Compound, System, Method, Remark, Result
amorphous In-Zn oxide (In:Zn = 2:1), "In atom (bonded to 5 O; to 6 O without the defect; 2.73 Å from the defect) at an O vacancy holding two H (charge +2; as one H on metal and a hydroxyl; the missing O was bonded to 4 In; nearest metals In at 2.1 Å, In at 2.3 Å, In at 2.3 Å, In at 2.7 Å and Zn at 3.7 Å)", LAK on r2SCAN geometries, "such values missed their lab check, which had only other elements; a learned potential made the glass", ¹¹⁵In quadrupolar coupling constant C_Q -119 MHz
amorphous oxide of In and Zn in the atomic ratio 5:1, "In atom (bonded to 6 O; 3.81 Å from the defect) at an O vacancy holding one H (charge +1; as H on metal; the missing O was bonded to 2 In and 2 Zn; nearest metals Zn at 1.9 Å, In at 2.2 Å, In at 2.3 Å, Zn at 2.7 Å and In at 3.8 Å)", r2SCAN, "such values missed their lab check, which had only other elements; a learned potential made the glass; the sign means little, as η is near 1", ¹¹⁵In quadrupolar coupling constant C_Q -183 MHz; quadrupolar asymmetry 0.97
amorphous oxide of In and Ga in the atomic ratio 2:1, "In atom (with a share of the trapped electrons; neighbours O at 2.17, 2.19, 2.24 and 2.30 Å; nearest metal In at 2.86 Å; 5.88 Å from the defect) at interstitial H (charge -1; as a hydroxyl; nearest metals In at 2.6 Å, In at 2.6 Å, In at 2.8 Å, In at 2.9 Å and In at 3.3 Å)", HSE06 on r2SCAN geometries, "such values missed their lab check, which had only other elements; a learned potential made the glass; metals trap two of the electrons, and in HSE06 such forms are almost never as stable as charge +1; the sign means little, as η is near 1", ¹¹⁵In quadrupolar coupling constant C_Q -243 MHz; quadrupolar asymmetry 0.91